LDA gives the (100) facet of β′-Cu4Ti (11.6 Å film) a work function Φ of 4.80 eV.